Calculated properties

1. In-Ga-Zn oxide (amorphous, 5:1:6 metal atomic ratio), O atom (bonded to 4 In; 2.99 Å from the defect) at an O vacancy (charge +2; the missing O was bonded to 2 In and 2 Zn; nearest metals Zn at 2.1 Å, In at 2.2 Å, In at 2.6 Å, Zn at 2.8 Å and Zn at 3.1 Å): LAK on r2SCAN geometries (remark: such values missed their lab check; a learned potential made the glass) ¹⁷O NMR quadrupolar coupling parameter C_Q -3.07 MHz
2. a-In-Zn-O (cation ratio In:Zn = 1:5), O atom (bonded to 1 In and 3 Zn; to 1 In and 2 Zn without the defect; 2.98 Å from the defect) at an O vacancy (charge 0; the missing O was bonded to 2 In and 2 Zn; nearest metals In at 1.7 Å, Zn at 1.9 Å, Zn at 2.1 Å, In at 2.9 Å and Zn at 3.2 Å): r²SCAN (remark: such values missed their lab check; a learned potential made the glass; it may ionize in a larger cell; the sign means little, as η is near 1) ¹⁷O NMR quadrupolar coupling parameter C_Q -1.29 MHz, quadrupole asymmetry parameter η 0.90
3. antipolar orthorhombic (Pbca) HfO2 with Se on 3.12% of the anion sites, stress-free, Hf32O62Se2 cell: GGA-PBEsol (remark: not checked against measurements) total energy difference with respect to the polar Pca2_1 polymorph -21.2 meV per formula unit
4. alpha-Al2O3 [R-3c], N on O's site next to Zn on Al's site, charge -1, spin 1/2, about C1 symmetry, nucleus: Al with 5 O at 1.87 to 1.98 Å and 1 N at 1.88 Å, 1.88 Å from the atom with the most spin: HSE06 (remark: the isotropic part lacks core polarization) smallest-magnitude principal component of A(²⁷Al) -24.6 MHz, aluminum-27 A-tensor principal value ranked second by magnitude -28.3 MHz, aluminum-27 A-tensor principal value with the largest magnitude -28.8 MHz